First-principles data

Compound	System	Method	Remark	Result
gas-phase ligand exchange Ir(Me-amd)(CO)2 + AlH3 → IrH(CO)2 + AlH2(Me-amd)	Me-amd: N,N'-dimethylacetamidinate	PBE0-D3(BJ)//ωB97X-D3(BJ)	not checked against measurements	enthalpy of reaction at 298 K -22.3 kJ/mol
exchange reaction SiH2ClCH3(g) + SiH4(g) → SiH3Cl(g) + SiH3CH3(g)	-	PBE0-D3(BJ)//ωB97X-D3(BJ)	not checked against measurements	enthalpy of reaction at 298 K 11.5 kJ/mol
Sc(N(CH3)2)3(g) + O(g) → Sc(CH3NCH2)(N(CH3)2)2(g) + OH(g)	-	PW6B95-D3(BJ)//ωB97X-D3(BJ)	the same calculation in ωB97M-V missed its lab check on transition metals' reaction enthalpies	enthalpy of reaction at 298 K -94.8 kJ/mol
abstraction reaction MoCl4 + SiCl3 → MoCl3 + SiCl4 in the gas phase	-	ωB97M-V//ωB97X-D3(BJ)	this method missed its lab check on transition metals' reaction enthalpies	enthalpy of reaction at 298 K -143.4 kJ/mol; molar Gibbs energy change on reaction at 100 °C and a pressure of 1 bar -137.8 kJ/mol; molar Gibbs energy change on reaction at 200 °C and a pressure of 1 bar -136.5 kJ/mol; molar Gibbs energy change on reaction at 300 °C and a pressure of 1 bar -135.2 kJ/mol; molar Gibbs energy change on reaction at 400 °C and a pressure of 1 bar -133.9 kJ/mol
the gas-phase abstraction Sc(N(CH3)2)3 + NH2 → Sc(CH3NCH2)(N(CH3)2)2 + NH3	-	r2SCAN-D4//ωB97X-D3(BJ)	the same calculation in ωB97M-V missed its lab check on transition metals' reaction enthalpies	enthalpy of reaction at 298 K -106.9 kJ/mol
bimolecular oxidative-addition reaction between RhH(PF3)3(g) and HCl(g) producing RhH2Cl(PF3)3(g)	-	PW6B95-D3(BJ)//ωB97X-D3(BJ)	the same calculation in ωB97M-V missed its lab check on transition metals' reaction enthalpies	enthalpy of reaction at 298 K -49.4 kJ/mol
the gas-phase protolysis GeCl2(OH)2 + H2O → GeCl(OH)3 + HCl	-	PBE0-D3(BJ)//ωB97X-D3(BJ)	-	enthalpy of reaction at 298 K 29.7 kJ/mol
homogeneous gas reaction ScBr3 + GeH2 → Sc(GeH2Br)Br2 (bond insertion)	-	CCSD(T)//ωB97X-D3(BJ)	the same calculation in ωB97M-V missed its lab check on transition metals' reaction enthalpies; the bond is only partly broken in the product	enthalpy of reaction at 298 K -151.6 kJ/mol
bimolecular oxidative-addition reaction between NiCl2(g) and HI(g) producing NiHCl2I(g)	-	r2SCAN-D4//ωB97X-D3(BJ)	the same calculation in ωB97M-V missed its lab check on transition metals' reaction enthalpies; spin-contaminated; a species has a lower, rearranged form	enthalpy of reaction at 298 K 87.0 kJ/mol
the gas-phase protolysis Ti(CH3)2Cp2 + HI → Ti(CH3)Cp2I + CH4	-	PBE0-D3(BJ)//ωB97X-D3(BJ)	the same calculation in ωB97M-V missed its lab check on transition metals' reaction enthalpies	enthalpy of reaction at 298 K -192.5 kJ/mol
exchange reaction TiHCl3(g) + AlH3(g) → TiH2Cl2(g) + AlH2Cl(g)	-	CCSD(T)//ωB97X-D3(BJ)	not checked against measurements	enthalpy of reaction at 298 K 38.4 kJ/mol
gas-phase silylation MoO2(acac)2 + SiHCl3 → MoO2(SiCl3)(acac) + Hacac	Hacac: acetylacetone (enol), acac: acetylacetonate	PBE0-D3(BJ)//ωB97X-D3(BJ)	not checked against measurements; a species has a lower, rearranged form	enthalpy of reaction at 298 K 65.2 kJ/mol
gas-phase reaction NiCp(NO) → NiCp + NO	-	CCSD(T)//PBE0-D3(BJ)	not checked against measurements; the program warned about an electronic state	reaction enthalpy at 298 K 337.1 kJ/mol
gas-phase oxidative addition NbHCp2 + SiH4 → NbH2(SiH3)Cp2	-	PW6B95-D3(BJ)//ωB97X-D3(BJ)	the same calculation in ωB97M-V missed its lab check on transition metals' reaction enthalpies	enthalpy of reaction at 298 K -130.3 kJ/mol
the gas-phase abstraction RhH(CO)4 + NH2 → Rh(CO)4 + NH3	-	PBE0-D3(BJ)//ωB97X-D3(BJ)	the same calculation in ωB97M-V missed its lab check on transition metals' reaction enthalpies	enthalpy of reaction at 298 K -164.0 kJ/mol
bimolecular oxidative-addition reaction between Ir(CH2CHCH2)(CO)2(g) and SiH4(g) producing IrH(CH2CHCH2)(SiH3)(CO)2(g)	-	r2SCAN-D4//ωB97X-D3(BJ)	the same calculation in ωB97M-V missed its lab check on transition metals' reaction enthalpies	enthalpy of reaction at 298 K -72.6 kJ/mol
exchange reaction TaBr5(g) + SiH2I2(g) → TaBr4I(g) + SiH2BrI(g)	-	CCSD(T)//ωB97X-D3(BJ)	not checked against measurements	enthalpy of reaction at 298 K -1.2 kJ/mol
gas-phase abstraction Ir(EtCp)(CO)2 + H → Ir(cyclo[C(CH2CH2)CHCHCHCH])(CO)2 + H2	-	ωB97M-V//ωB97X-D3(BJ)	this method missed its lab check on transition metals' reaction enthalpies	enthalpy of reaction at 298 K -7.5 kJ/mol; molar Gibbs energy change on reaction at 100 °C and a pressure of 1 bar -16.7 kJ/mol; molar Gibbs energy change on reaction at 200 °C and a pressure of 1 bar -19.6 kJ/mol; molar Gibbs energy change on reaction at 300 °C and a pressure of 1 bar -22.7 kJ/mol; molar Gibbs energy change on reaction at 400 °C and a pressure of 1 bar -25.9 kJ/mol
exchange reaction TaH3Br2(g) + AlH3(g) → TaH4Br(g) + AlH2Br(g)	-	CCSD(T)//ωB97X-D3(BJ)	not checked against measurements	enthalpy of reaction at 298 K 53.9 kJ/mol
gas-phase formation of W(NH2)3Br2 and HBr from W(NH2)2Br3 and NH3 by protonolysis	-	CCSD(T)//ωB97X-D3(BJ)	the same calculation in ωB97M-V missed its lab check on transition metals' reaction enthalpies; strong spin-orbit coupling is left out	enthalpy of reaction at 298 K 27.9 kJ/mol
gas-phase formation of B(OH)3 and CH4 from B(CH3)(OH)2 and H2O by protonolysis	-	PBE0-D3(BJ)//ωB97X-D3(BJ)	-	enthalpy of reaction at 298 K -117.0 kJ/mol
gas-phase formation of Hf(OH)3F and HF from Hf(OH)2F2 and H2O by protonolysis	-	r2SCAN-D4//ωB97X-D3(BJ)	the same calculation in ωB97M-V missed its lab check on transition metals' reaction enthalpies	enthalpy of reaction at 298 K 54.9 kJ/mol
exchange reaction PtHF5(g) + AlH3(g) → PtH2F4(g) + AlH2F(g)	-	ωB97M-V//ωB97X-D3(BJ)	not checked against measurements; a species has a lower, rearranged form; strong spin-orbit coupling is left out	enthalpy of reaction at 298 K -679.0 kJ/mol; molar Gibbs energy change on reaction at 100 °C and a pressure of 1 bar -684.3 kJ/mol; molar Gibbs energy change on reaction at 200 °C and a pressure of 1 bar -685.6 kJ/mol; molar Gibbs energy change on reaction at 300 °C and a pressure of 1 bar -686.9 kJ/mol; molar Gibbs energy change on reaction at 400 °C and a pressure of 1 bar -688.1 kJ/mol
homogeneous gas-phase abstraction Al(CH3CH(CH3)O)(CH3)2 + NH2 ⟶ Al(CH3CH(CH2)O)(CH3)2 + NH3	-	ωB97M-V//ωB97X-D3(BJ)	-	enthalpy of reaction at 298 K -18.3 kJ/mol; molar Gibbs energy change on reaction at 100 °C and a pressure of 1 bar -17.8 kJ/mol; molar Gibbs energy change on reaction at 200 °C and a pressure of 1 bar -17.9 kJ/mol; molar Gibbs energy change on reaction at 300 °C and a pressure of 1 bar -18.2 kJ/mol; molar Gibbs energy change on reaction at 400 °C and a pressure of 1 bar -18.6 kJ/mol